Computed values

Formula & Symmetry & Case & Method & Remark & ω_max(Γ) [1/cm] \\
\hline
vanadium selenide VSe2 & R3m, #160 & under 3 GPa & r2SCAN+D3(BJ) & without LO-TO splitting & 362 \\
Li2ZnSnSTe3 & Cm, #8 & - & r²SCAN & without LO-TO splitting & 375 \\
CdZn3Se3Te & P3m1, #156 & under uniaxial strain of -0.75% in the [11-20] direction & PBEsol & without LO-TO splitting & 222 \\
Nb4CN & Cmmm & on the lattice of Hf4CN & PBEsol & without LO-TO splitting & 552 \\
Cu-Zn-Al compound CuZn2Al & Pmmn, #59 & - & PET-OMAD-S (machine-learned potential) & doubtful: it relaxed to a cell whose proportions differ from the given one's by over 8%; without LO-TO splitting & 276 \\
tin nitride Sn3N4 & R-3m, #166 & - & BEEF-vdW & without LO-TO splitting & 595 \\
calcium lanthanum chromium oxide CaLa2CrO6 & R-3, #148 & - & r²SCAN & doubtful: the run may have ended in a false, metastable or unconverged electronic or spin state; without LO-TO splitting & 690 \\
zinc cadmium tin oxide ZnCdSn3O8 & Cm, #8 & under uniaxial strain of +1% in the [010] direction & PBEsol & without LO-TO splitting & 645 \\
Ag2HgSiOTe3 & Cm, #8 & - & HSE06 & without LO-TO splitting & 1005 \\
MgCdSSe & P63mc, #186 & - & r²SCAN & without LO-TO splitting & 344 \\
cotunnite-type MgH2 & - & - & PBEsol & without LO-TO splitting & 1240 \\
magnesium indium selenide MgIn2Se4 & I-42m, #121 & under biaxial strain of +1.6% in the (110) plane & WC & without LO-TO splitting & 277 \\
copper niobium antimonide CuNb2Sb3 & P-4m2, #115 & - & PET-OMAD-S (machine-learned potential) & without LO-TO splitting & 228 \\
C16 Zr2Ni & - & under uniaxial strain of +0.75% in the [110] direction & EAM (force field) & without LO-TO splitting & 263 \\
calcium indium aluminum germanide CaInAlGe2 & P3m1, #156 & - & HSE06 & without LO-TO splitting & 278 \\
silver oxide Ag2O3 & Fdd2, #43 & - & SevenNet-l3i5+D3(BJ) (machine-learned potential) & without LO-TO splitting & 520 \\